Computed values

- Ge6SSe3Te2 (space group C2/m): rSCAN (remark: doubtful: it includes the strain energy of another functional's geometry) formation energy -0.07 eV per atom
- O$_{8}$Sn$_{3}$Zn$_{2}$ (space group P6$_{3}$mc), under biaxial strain of -3% in the (0001) plane, other dimensions fixed: PBEsol calculated smallest direct gap 1.669 eV